Calculated properties

With r²SCAN, we obtain for a neutral Co interstitial in Ta2Co3Au2 (R-3m) (28-atom cell, from the pure elements) (remark: doubtful: the cells may be in different spin or electronic states, so their differences needn't come from the stated change) an energy of formation of -0.67 eV.

Calculations on a neutral Bi vacancy (V_Bi) in Bi2Zn2Ba (I4/mmm, no. 139) (supercell size: 25 atoms, reference: pure elements) with r²SCAN yield an energy of formation of 0.98 eV.

Calculations on a neutral Xe interstitial in Sr2AuGa4Ge3 (P-4m2) (40-atom cell, from the pure elements) with HSE06 (remark: doubtful: it includes the strain energy of another functional's geometry) yield an energy of formation of 6.25 eV.

With r2SCAN+rVV10, we obtain for a neutral Ni vacancy (V_Ni) in ordered Hf0.5Zr0.5Ni2 (F-43m, no. 216) (supercell size: 24 atoms, reference: pure elements) an energy of formation of 2.73 eV.

Calculations on neutral antisite vanadium on the Sc sublattice in Ga4V2Sc (I4/mmm, no. 139) (supercell size: 28 atoms, reference: pure elements) with r²SCAN yield an energy of formation of 1.68 eV.

With r2SCAN+rVV10+SOC, we obtain for a neutral Ta vacancy (V_Ta) in AuTaHf2 (P4/mmm, no. 123) (supercell size: 32 atoms, reference: pure elements) (remark: doubtful: it includes the strain energy of another functional's geometry) an energy of formation of 2.31 eV.

With vdW-DF-cx, we obtain for a neutral Nb-on-Te antisite in Nb3Te2 (I4/mmm) (25-atom cell, Te-rich) (remark: doubtful: it includes the strain energy of another functional's geometry) an energy of formation of 3.14 eV.

With HSE06, we obtain for a neutral Ge interstitial in Mn2CrGeS6 (R3) (30-atom cell, from the pure elements) (remark: doubtful: it includes the strain energy of another functional's geometry) an energy of formation of 2.98 eV.